Simulation summary

At the harmonic transition-state theory on RPBE//rev-vdW-DF2 level, transfer of PF2 from adsorbed Ru(PF2) to the Ru(0001) surface, leaving a Ru adatom (remark: the saddle has no imaginary mode on a rigid slab) shows a log10(kf/s⁻¹) at 200 °C of 7.4, a log10(kf/s⁻¹) at 300 °C of 8.3, a log10(kf/s⁻¹) at 400 °C of 8.9 and a base-10 logarithm of the per-site reverse rate constant in s⁻¹ at 300 °C and unit coverages of 7.7.
According to harmonic transition-state theory on RPBE//rev-vdW-DF2, HCO(ads) → CO(ads) + H(ads) on the Mo(321) surface has a log10(kf/s⁻¹) at 200 °C of 8.1, a log10(kf/s⁻¹) at 300 °C of 9.1, a log10(kf/s⁻¹) at 400 °C of 9.8 and a base-10 logarithm of the per-site reverse rate constant in s⁻¹ at 300 °C and unit coverages of 3.6.